DFT results

initially bare Cu(111), then modified (added F: 9.1 per nm²), recoil ejection of Cu from the surface, kick along the outward normal to the Cu atom, which has 9 Cu-Cu and 2 Cu-F bonds to the surface and lies 1.33 Å below the highest atom, 0.66 nm² cell at 0 K, one trajectory after a recoil of 5.908 eV
functional: r²SCAN molecular dynamics
remark: may be off, as the trajectory didn't conserve energy well
sphere-integrated magnetic moment on the Cu after 112.27 fs: 0.00 μB
sphere-integrated magnetic moment on the Cu after 135.15 fs: 0.14 μB
sphere-integrated magnetic moment on the Cu after 167.84 fs: 0.23 μB